Computed values

Q: What does LDA give for Zr2SrBaO6 in P4/mmm (remark: doubtful: it includes the strain energy of another functional's geometry)?
A: The ΔE_f is -3.65 eV/atom.

Q: What does LDA give for B2 ZnTi in Pm-3m?
A: The calculated electronic band gap is 0.00 eV.